a shorted capacitor of polar (Pca21) Hf0.5Zr0.5O2 (001) between Ta-ended TaN(111) electrodes, 8 cation planes thick, ordered alloy, rock-salt TaN strained to fit the film, abrupt single-domain model, polarization counted from cubic fluorite, with 1/2 O removed for each outermost cation at its top interface, polarized toward the top interface, at the interface that the polarization points away from / r2SCAN+rVV10 (remark: not checked against measurements; an electrode reconstructed) / N_contacts/A for Hf(film)–Ta(electrode) 13.9 per nm² / shortest Hf(film)–Ta(electrode) distance 2.93 Å / avg. contact length, film Hf to electrode Ta 3.52 Å